DFT results

formula; space group; system; functional; result
HgMnO3; R-3c; -; DFT-PBE; "mass per unit volume 9.25 g/cm3; decomposition energy ΔE_d (compound minus competing phases) 171 meV atom⁻¹; cohesive energy of the solid 3.65 eV per atom"
Mn2Fe7Pt3Si8; P4/mmm, No. 123; -; DFT-PBE; "mass per unit volume 9.28 g/cm3; decomposition energy ΔE_d (compound minus competing phases) 68 meV atom⁻¹; cohesive energy of the solid 5.22 eV per atom; D(E_F) 0.30 per eV per atom"
Li3NbSe4; P-43m; -; DFT-PBE; "mass per unit volume 2.85 g/cm3; decomposition energy ΔE_d (compound minus competing phases) 12 meV atom⁻¹; cohesive energy of the solid 3.82 eV per atom"
Ca5Mn2O7; Immm, No. 71; -; r2SCAN+U; "mass per unit volume 3.87 g/cm3; decomposition energy ΔE_d (compound minus competing phases) 17 meV atom⁻¹"
SrAg3In2; P6/mmm; no spin; DFT-r2SCAN; "mass per unit volume 7.54 g/cm3; cohesive energy of the solid 2.79 eV per atom; D(E_F) 0.39 per eV per atom"
TiTa2V6; I4_1/amd, No. 141; -; DFT-PBE; "mass per unit volume 8.78 g/cm3; decomposition energy ΔE_d (compound minus competing phases) 41 meV atom⁻¹; cohesive energy of the solid 6.02 eV per atom; D(E_F) 2.02 per eV per atom"
Mn2Ir4AlSb; P4/mmm, No. 123; -; DFT-r2SCAN; "mass per unit volume 14.60 g/cm3; cohesive energy of the solid 5.61 eV per atom; D(E_F) 0.336 per eV per atom"
KSeH; P21/m; -; DFT-r2SCAN; "mass per unit volume 2.56 g/cm3; decomposition energy ΔE_d (compound minus competing phases) -72 meV atom⁻¹; cohesive energy of the solid 2.73 eV per atom"